First-principles data

monoclinic (P21/c) Hf0.5Zr0.5O2 with Sc on 6.25% of cation sites and H on 3.12% of anion sites, zero external stress, random alloy modelled by one Hf15Zr15Sc2O62H2 SQS; LDA; mean static permittivity (at fixed strain): 17.9; lowest principal static permittivity (at fixed strain): 15.0; middle principal static permittivity (at fixed strain): 18.7; highest principal static permittivity (at fixed strain): 20.1
RuTi in Pm-3m, interstitial O, under 1 bar of O2, if no compound forms; RPBE on rescaled r2SCAN geometries (remark: not checked against measurements; beyond the dilute limit, so only a formal value); log10 of the solubility in O atoms per host atom (100 °C): 8.9; log10 of the solubility in O atoms per host atom (400 °C): 3.0; log10 of the solubility in O atoms per host atom (800 °C): 0.3